DFT results

Compound & Symmetry & Functional & Result \\
\hline
Pd$_5$Au & P4/mmm, tetragonal & r2SCAN meta-GGA & crystallographic density D$_x$ 13.15 g cm⁻³; avg. NN distance r$_{NN}$ 2.760 Å; lattice constant a 2.796 Å; c 11.77 Å; average nearest-neighbor distance at the 12-coordinate Pd site 2.781 Å \\
MoSiO$_2$ & P3m1, trigonal & r2SCAN+rVV10 & crystallographic density D$_x$ 5.659 g cm⁻³; avg. NN distance r$_{NN}$ 1.887 Å; lattice constant a 2.741 Å; c 7.035 Å; mean distance between the Si site and its first-shell neighbors 1.719 Å \\
Ta$_5$TiSi$_8$ & Amm2, orthorhombic & r2SCAN meta-GGA & crystallographic density D$_x$ 9.271 g cm⁻³; avg. NN distance r$_{NN}$ 2.691 Å; lattice constant a 4.692 Å; cell length b 4.692 Å; c 19.16 Å; average nearest-neighbor distance at the 14-coordinate Ti site 2.905 Å \\
Ta12FeOs3 & I4/mmm & r2SCAN meta-GGA & crystallographic density D$_x$ 17.25 g cm⁻³; avg. NN distance r$_{NN}$ 2.770 Å; lattice constant a 6.396 Å; c 13.17 Å; average nearest-neighbor distance at the 8-coordinate Fe site 2.744 Å \\